Computed values

RuCeSbO in No. 129 by DFT (PBEsol) -> magnetic moment per atom 0.18 μ_B/atom
Ba2RuPbS6 in P4/mmm, at 4 GPa by WC -> magnetic moment per atom 0.30 μ_B/atom